Calculated properties

Al/anatase TiO2(101) (single adatom, bare surface) by r2SCAN+rVV10 (remark: the adatom is metastable, as it's lower once it enters or rearranges the surface; it lies within the top layers, so is no ordinary adatom; the program warned about an electronic state) -> nearest-neighbor O distance at the lowest-energy site 1.74 Å, adatom z coordinate at its ground-state site, with the clean surface's topmost atom at z = 0 -0.08 Å, q_Bader at the most stable adsorption site 2.55 e, unsigned Hirshfeld spin moment of the adatom in its ground-state adsorption site 0.00 μB
single Si adatom on α-quartz SiO2(0001) with 9.7 geminal silanols per nm² by r2SCAN+rVV10 -> adatom–O bond length (shortest) at the lowest-barrier diffusion transition state 2.93 Å, height above the topmost atom of the clean surface at the saddle point of the lowest-barrier hop 2.22 Å, Bader charge in the transition state (TS) of the easiest hop 0.02 e, adatom spin moment magnitude (Hirshfeld) at the lowest-barrier hopping saddle point 1.81 μB